Calculated properties

MACE-MPA-0 (machine-learned potential) run on La2GaAl2As in Imm2 finished: bulk modulus = 69 GPa